Computed values

At the r2SCAN level, the (001) surface of YNi4Si (Cmmm) (ending in Ni2Si over YNi2 and, on the other side, ending in YNi2 over Ni2Si) shows an average surface energy of 2.17 J/m² and a mean tensile surface stress averaged over in-plane directions of 1.9 N/m.
At the r2SCAN level, the (100) surface of B2 PdAl (Pm-3m) (ending in Pd over Al and, on the other side, ending in Al over Pd) shows an average surface energy of 2.01 J/m² and a mean tensile surface stress averaged over in-plane directions of 1.7 N/m.
According to r2SCAN, a (0001)-oriented CaIr2P2 surface (P3221) (top layer half a plane of Ir, then P) has an average surface energy of 1.54 J/m² and a mean tensile surface stress averaged over in-plane directions of 0.7 N/m.
According to r2SCAN, a (001)-oriented Ca2Ir2Ge surface (C2/c) (top layer Ge, then Ca and, on the other side, top layer Ca, then Ir) has an average surface energy of 1.33 J/m² and a mean tensile surface stress averaged over in-plane directions of 1.9 N/m.
According to r2SCAN, a (100)-oriented Mg30CdZnO32 surface (P4/mmm) (top layer Mg8O8, then Mg8O8 and Mg8O8 and, on the other side, top layer Mg6CdZnO8, then Mg8O8) has an average surface energy of 0.99 J/m², a bulk CBM minus lowest unoccupied surface-state energy of 1.37 eV and a mean tensile surface stress averaged over in-plane directions of 3.6 N/m.
At the r2SCAN level, a (111)-oriented YPt3P surface (P4mm) (top layer P, then YPt2 and, on the other side, top layer Pt, then YPt2) shows an average surface energy of 1.19 J/m² and a mean tensile surface stress averaged over in-plane directions of 2.0 N/m.
At the r2SCAN level, a (001)-oriented ordered Hf0.75Ti0.25O2 surface (I-42m) (top layer 2 O, then HfTi and, on the other side, top layer 2 O, then 2 Hf) shows an average surface energy of 1.33 J/m², an offset of occupied surface levels above the VB edge of 0.48 eV and a mean tensile surface stress averaged over in-plane directions of 3.0 N/m.
At the r2SCAN level, a (0001)-oriented YPt2In surface (P63/mmc) (top layer half a plane of Pt, then In and, on the other side, top layer half a plane of Pt, then Y) shows an average surface energy of 1.32 J/m² and a mean tensile surface stress averaged over in-plane directions of 1.4 N/m.
According to r2SCAN, a (140)-oriented Li2Ca3N6 surface (Pmma) (top layer 0.5 Ca (out of CaN), then 0.5 N (out of 2 N), 0.5 N (out of CaN), half a plane of Li, half a plane of Li, CaN0.5 (out of CaN), half a plane of N, 1.5 N (out of 2 N), Ca0.5N (out of CaN) and Li and, on the other side, top layer 0.5 Ca (out of CaN), then 0.5 N (out of 2 N), half a plane of N, 0.5 N (out of CaN), half a plane of Li, Ca, half a plane of Li, CaN0.5 (out of CaN), 2 N, 1.5 N (out of 2 N), Ca0.5N (out of CaN) and Li) has an average surface energy of 0.92 J/m² and a mean tensile surface stress averaged over in-plane directions of 0.1 N/m.
At the r2SCAN level, a (101)-oriented YCoGa5 surface (P4/mmm) (top layer Y, then Ga and, on the other side, top layer Ga, then Ga and CoGa) shows an average surface energy of 1.36 J/m² and a mean tensile surface stress averaged over in-plane directions of 2.0 N/m.
According to r2SCAN, a (001)-oriented ordered Ba0.75Sr0.25MoO4 surface (P1) (top layer Ba, then O and O and, on the other side, top layer Ba, then O) has an average surface energy of 0.54 J/m² and a mean tensile surface stress averaged over in-plane directions of 0.1 N/m.
At the r2SCAN level, a (001)-oriented SrZn2AlGe surface (Imm2) (top layer Sr, then Ge and, on the other side, top layer Zn, then ZnAl) shows an average surface energy of 1.07 J/m² and a mean tensile surface stress averaged over in-plane directions of 0.1 N/m.